Computed values

a-Al2O3 with F coverage of 7.2 nm⁻², surface Al atom (bonded to F and 3 O; 1.6 Å below the adsorbate-free surface's top heavy atom) beside intact adsorbed HBr, areal coverage of 0.90 per square nanometer | r2SCAN on r2SCAN+rVV10 geometries (remark: one small patch, and a learned potential made the glass; the surface is metastable, as it has a lower form; a bond of the surface opens) | Al Bader charge (ground state): 2.49 e | q_Bader(Al) with the core hole (hole charge included): 2.96 e